DFT results

LDA predicts that wurtzite AlN co-doped with 12.5% Mg and 12.5% Zr on the cation sublattice, with the dopants restricted to every other basal plane (Al36Mg6Zr6N48 supercell, cell relaxed to zero stress, no domain walls) (remark: not checked against measurements) has a C11 of 319 GPa, a C12 of 139 GPa, a C13 of 122 GPa, a C33 of 273 GPa and a C44 of 91 GPa.